formula & functional & n-type SBH [eV] \\
\hline
NiAl (110) on YF3 (111) & r2SCAN+rVV10 with HSE06 band edges & 3.53 \\